Calculated properties

gas-phase reaction Si(CH3)3(N(CH3)2) + Si(OH)(OSiH3)3 → Si(OH)(CH3)3 + Si(OSiH3)3(N(CH3)2), second reactant: a molecular model of a lone silanol; surface modeled: silica by ωB97X-D3(BJ) -> Si-N distance (reacting bond in the first reactant) 1.74 Å, Si-N Mayer bond order (reacting bond in the first reactant) 1.07, Hirshfeld charge on the Si in the first reactant 0.41 e, Si-O distance (reacting bond in the second reactant) 1.63 Å, Si-O Mayer bond order (reacting bond in the second reactant) 1.34, Hirshfeld charge on the Si at the reaction site in the second reactant 0.61 e
reactant complex of the gas-phase reaction HN(CH3)2 + Si(OH)(OSiH3)3 → H2O + Si(OSiH3)3(N(CH3)2), singlet; second reactant: a molecular model of a lone silanol; surface modeled: silica by ωB97X-D3(BJ) -> Si-N distance (bond that the reaction forms) 3.20 Å, Si-N Mayer bond order (bond that the reaction forms) 0.00
eighth intermediate in the aqueous cleavage of the Si-N bond of Si(NH2)3-N(CH3)SiH3 (a cluster model of SiCN) by water (helped by H3PO4), 3 further explicit waters, etchant at 1 mol/L, associative path; at this point: adduct by B3LYP-D4/C-PCM -> Si-N distance (bond to the leaving group) 1.980 Å, Si-O distance (new bond) 1.643 Å, angle between the new bond and the bond to the leaving group 90 degrees
first transition state in the aqueous cleavage of the Si-N bond of Si(OH)3-NH2 (a cluster model of silicon nitride) by F⁻, no further explicit waters, etchant at 1 mol/L, associative path; at this point: Si-F forms by B3LYP-D4/C-PCM -> Si-N distance (bond to the leaving group) 1.898 Å, magnitude of the imaginary frequency 165 cm-1, Si-F distance (forming bond) 2.417 Å, angle between the forming bond and the bond to the leaving group 161 degrees
the third transition state in the aqueous cleavage of the Si-N bond of Si(OH)3-NHSi(OH)3 (a cluster model of silicon nitride) by OH⁻, 3 further explicit waters, etchant at 1 mol/L, associative path; at this point: Si-N breaks by B3LYP-D4/C-PCM -> Si-N distance (bond to the leaving group) 2.395 Å, magnitude of the imaginary frequency 159 cm-1
aqueous Si(OH)3-N(SiH3)2, before any attack on the bond shown by the dash by B3LYP-D4/C-PCM -> Si-N distance (bond to the leaving group) 1.715 Å
first transition state in the aqueous cleavage of the Si-N bond of Si(NH2)3-NHSi(OH)3 (a cluster model of silicon nitride) by acid hydrolysis with H3O⁺, 3 further explicit waters, etchant at 1 mol/L, associative path; at this point: Si-O forms by B3LYP-D4/C-PCM -> Si-N distance (bond to the leaving group) 1.715 Å, magnitude of the imaginary frequency 73 cm-1, Si-O distance (forming bond) 2.569 Å, angle between the forming bond and the bond to the leaving group 83 degrees
gaseous Si(NMe2)3(OPh) by PBE0-D3(BJ) -> Si-N distance (centre to ligand) 1.708 Å, Si-O distance (centre to ligand) 1.666 Å, intrinsic atomic orbital charge on the central Si 1.57 e, Bader charge on the central Si 3.18 e
fifth transition state in the aqueous cleavage of the Si-N bond of Si(NH2)2F-NHSiH3 (a cluster model of silicon nitride) by H2SO4, 3 further explicit waters, etchant at 1 mol/L, its parts already together, associative path; at this point: H transfer by B3LYP-D4/C-PCM -> Si-N distance (bond to the leaving group) 1.770 Å, magnitude of the imaginary frequency 408 cm-1
transition state 3 for aqueous-phase rupture of the Si–N bond by H₂O with H₃PO₄ assistance in a Si(NH₂)₃-NHSi(NH₂)₃ cluster representing silicon nitride, 3 further explicit waters, etchant at 1 mol/L, associative path; at this point: H transfer by B3LYP-D4/C-PCM -> Si-N distance (bond to the leaving group) 1.849 Å, magnitude of the imaginary frequency 933 cm-1
the first intermediate in the aqueous cleavage of the Si-N bond of SiF3-NHSiH3 (a cluster model of silicon nitride) by NH2O⁻, 3 further explicit waters, etchant at 1 mol/L, associative path; at this point: adduct by B3LYP-D4/C-PCM -> Si-N distance (bond to the leaving group) 1.706 Å
fourth transition state in the aqueous cleavage of the Si-N bond of Si(NH2)2F-NHSiH3 (a cluster model of silicon nitride) by water, 1 further explicit water, in pure water, associative path; at this point: Si-N breaks by B3LYP-D4/C-PCM -> Si-N distance (bond to the leaving group) 2.620 Å, magnitude of the imaginary frequency 115 cm-1
first transition state in the aqueous cleavage of the Si-N bond of Si(NH2)3-N(SiH3)2 (a cluster model of silicon nitride) by water (helped by H2PO4⁻), 3 further explicit waters, etchant at 1 mol/L, associative path; at this point: Si-O forms by B3LYP-D4/C-PCM -> Si-N distance (bond to the leaving group) 1.716 Å, magnitude of the imaginary frequency 63 cm-1, Si-O distance (forming bond) 3.040 Å, angle between the forming bond and the bond to the leaving group 83 degrees
initial intermediate in the aqueous H₂SO₄-mediated hydrolysis of the Si-N linkage in Si(NHSiH₃)₂(OH)-NHSiH₃ (a molecular model of silicon nitride), 3 further explicit waters, etchant at 1 mol/L, its parts already together, associative path; at this point: adduct by B3LYP-D4/C-PCM -> Si-N distance (bond to the leaving group) 1.971 Å
the fifth intermediate in the aqueous cleavage of the Si-N bond of SiF3-NHSiH3 (a cluster model of silicon nitride) by NH2OH (by its O), 3 further explicit waters, etchant at 1 mol/L, associative path; at this point: adduct by B3LYP-D4/C-PCM -> Si-N distance (bond to the leaving group) 1.985 Å
the fourth intermediate in the aqueous cleavage of the Si-N bond of Si(NH2)3-N(CH3)SiH3 (a cluster model of SiCN) by water (helped by H3PO4), 3 further explicit waters, etchant at 1 mol/L, associative path; at this point: adduct by B3LYP-D4/C-PCM -> Si-N distance (bond to the leaving group) 1.784 Å